Computed values

Crystal & Symmetry & Case & Functional & Remark & ⁷³Ge quadrupolar coupling constant [MHz] \\
\hline
rutile germania & No. 136 & substitutional Ga on the Ge site (Ga$_\text{Ge}$), charge 0, spin 1/2, about Cs symmetry, nucleus: Ge with 6 O at 1.83 to 2.00 Å, 2.0 Å from the atom with the most spin & DD-PBE0 on HSE06 geometries & the sign means little, as η is near 1 & 18.7 \\